[optB88-vdW] SrPdIn₄ (P2₁/m), Au-on-Pd substitution (Au_Pd), 1 in 4: density of electronic states g(E) within roughly 0.4 eV on either side of the Fermi level = 0.387 states/eV per atom
[DFT-r2SCAN] MnSnIn₄S₈ (R3m) (remark: not the ground state): density of electronic states g(E) within roughly 0.4 eV on either side of the Fermi level = 0.128 states/eV per atom, spin polarization ratio near the Fermi energy = 20.22 %, largest on-site spin moment = 4.278 Bohr magnetons
[DFT-PBEsol] CoPd₅(100) slab (Cmmm), 7.6 Å film (remark: doubtful): spin polarization ratio near the Fermi energy = -50.92 %
[vdW-DF3-opt2] Sc₂HfPd₃Ge₃(010) slab (Amm2), 5.8 Å film: workfunction = 3.83 eV
[optB88-vdW] Ti4RhAg (P4/mmm), (110) surface, 8.5 Å film (remark: doubtful: it includes the strain energy of another functional's geometry): surface energy σ = 2.24 J/m^2
[AM05] Hf₃Mn₂Pd(101) slab (P4/mmm), 9.0 Å film: workfunction = 2.99 eV
[DFT-PBEsol] orthorhombic silver aluminum oxide(100) slab, 8.0 Å film: calculated smallest direct gap = 1.361 eV
[DFT-r2SCAN] HfCu₄Al (F4̄3m): lattice parameter a = 6.882 Å
[r²SCAN+D3(BJ)-ATM] LaRhGe₂(001) slab (Cmcm), 8.7 Å film: workfunction = 3.94 eV
[DFT-r2SCAN] SrCa4Au2 (P21/m): closest atom–atom distance = 2.989 Å
[DFT (LDA)] Rh₅Co₈Ni₃ (P3m1) (remark: doubtful: it includes the strain energy of another functional's geometry): formation energy = 0.10 eV atom⁻¹
[AM05] NiAgF2 (R-3m), (11-20) surface, 8.7 Å film: net magnetization = 0.47 μB per atom